Computed values

Compound & Case & Method & Remark & Base-10 logarithm of the equilibrium fractional coverage of the intact adsorbate at 250 °C, without reactions \\
\hline
amorphous SiO₂ (4.1 OH per nm²) with Mo(NtBu)2(NMe2)2 chemisorbed at a surface O-H site as O-Mo(NtBu)2(NMe2)* after loss of one dimethylamine molecule & H2 adsorbed, 1.45 nm² supercell, gas pressure 10 Pa & transition-state theory on optB88-vdW//r²SCAN+rVV10 & not checked against measurements; one patch of a glass that a learned potential made; the slab has a lower form & -7.2 \\